compound; symmetry; case; functional; static dielectric constant ε0; measured
rosiaite-type strontium metaantimonate; -; +1.5% biaxial strain in the (0001) plane; GGA-PBE; 9.8; -
Al₄P₃As; R3m, rhombohedral; +4.5% shear strain between [0001] and [11-20]; GGA-PBE; 10.7; -
caesium dihydrogen phosphate (CsH₂PO₄); P2₁, monoclinic; -2.4% biaxial strain in the (001) plane, other dimensions held; r²SCAN; 5.5; unstrained CsH2PO4 (P21/m): static permittivity 6.15 (285 K, at 9.5 GHz)
neighborite (sodium magnesium trifluoride); -; +0.75% biaxial strain in the (001) plane; GGA-PBEsol; 7.8; -
Y₂STe₂; P6̄m2, hexagonal; -; GGA-PBE; 16.4; -
cubic aluminium arsenide; -; -; GGA-PBE; 11.6; static permittivity 10.1 (zincblende, 300 K)
B4 magnesium monoxide; -; +1% biaxial strain in the (11-20) plane; GGA-PBEsol; 6.1; unstrained MgO (Fm-3m): static permittivity 9.65
thorium orthogermanate (ThGeO₄); I4₁/amd, tetragonal; -3% uniaxial strain along [100]; r²SCAN; 13.5; -